Simulation summary

Sr2ZrTaO6 (Fm-3m, No. 225), at the lattice parameters of Ba2ZrTaO6 by HSE06 -> incompressibility 153 GPa
Mn3Co2 (C2/c, No. 15) by MACE-MPA-0 (machine-learned potential) -> incompressibility 184 GPa
Li2CaAsP (Cm, No. 8) by PET-OMat-S (machine-learned potential) -> incompressibility 47 GPa
Ca2Ag8BiSb (P-4m2, No. 115) by GGA-PBEsol -> incompressibility 82 GPa
Zr6GaP2 (P-62m, No. 189) by SevenNet-0 (machine-learned potential) -> incompressibility 133 GPa
HfZr2SnTe8 (P2/m) by r2SCAN+D3(BJ) -> incompressibility 27 GPa
Hg4Cd3Se2Te5 (R3m, No. 160) by PET-OMAD-S (machine-learned potential) -> incompressibility 42 GPa
NaLiRaSnTe4 (I-4) by PET-MAD-S 1.6 (machine-learned potential) -> incompressibility 22 GPa
Mn2C (P6_3/mmc, No. 194), at the lattice parameters of Mn2N by HISS -> incompressibility 291 GPa
CdSnSTe (P2_1/m, No. 11) by PET-OMAD-S (machine-learned potential) -> incompressibility 53 GPa
YFe2C2 (I4/mmm, No. 139) by PET-OMat-S (machine-learned potential) -> incompressibility 157 GPa
Zn6S2SeTe3 (P3m1, No. 156) by PET-OMat-S (machine-learned potential) -> incompressibility 50 GPa
Nb2W7 (P-3m1, No. 164) by PET-OMat-S (machine-learned potential) -> incompressibility 267 GPa
Ni3Fe (P6_3/mmc, No. 194) by GGA-PBEsol -> incompressibility 226 GPa
Ga3Te2Se2 (C2/m) by PET-OMat-S (machine-learned potential) -> incompressibility 32 GPa
Fe3CoPtNi7 (Pmm2) by PET-OMat-S (machine-learned potential) -> incompressibility 121 GPa
Pt4CoRhCu8 (P2/m, No. 10) by MACE-MPA-0 (machine-learned potential) -> incompressibility 181 GPa
La6SnPb2 (Amm2, No. 38) by SevenNet-l3i5 (machine-learned potential) (remark: doubtful) -> incompressibility 41 GPa
InTlCl6 (R-3, No. 148) by LDA -> incompressibility 45 GPa
Zr3Bi2As (Cmcm, No. 63), at the lattice parameters of Zr3Bi2Sb by r²SCAN -> incompressibility 76 GPa
TiCoNi2 (P4/mmm, No. 123) by GGA-PBEsol -> incompressibility 218 GPa
TaCrIrNi (Pmmm, No. 47) by LDA -> incompressibility 296 GPa
MgCeNi2P2 (P-3m1) by r²SCAN -> incompressibility 104 GPa
Ca3HgO (Pm-3m, No. 221) by HSE06 -> incompressibility 52 GPa
VWMnGe (F-43m, No. 216) by SOGGA (remark: not the ground state; doubtful) -> incompressibility 251 GPa
B2 TiRu (Pm-3m) by BEEF-vdW -> incompressibility 211 GPa
Ti2WFe3 (P4/mmm) by GGA-PBEsol -> incompressibility 216 GPa
LaTiO3 (Imma, No. 74) by r²SCAN -> incompressibility 192 GPa
IrPt2Cu3 (Pmmm, No. 47) by GGA-PBEsol -> incompressibility 237 GPa
SrAgBi (P-6m2, No. 187) by r²SCAN -> incompressibility 41 GPa
HfPt2Se5Te (P3m1, No. 156) by r2SCAN+rVV10 -> incompressibility 39 GPa
Sr2BiI (R-3m, No. 166) by HSE06 -> incompressibility 21 GPa